Computed values

bare Ta(110), ordered monolayer of the alcohol C10H5F17O (R-OH → RO* + ½ H2, R = 1H,1H,2H,2H-perfluorodecyl), 3.72 molecules per nm², 2 per cell | r2SCAN+rVV10 on rev-vdW-DF2 geometries (remark: not checked against measurements) | per-molecule reaction energy ΔEr (from the uncoated surface and gaseous reactant, ΔEr < 0 favorable) -3.25 eV | substrate workfunction (WF) before SAM deposition 5.01 eV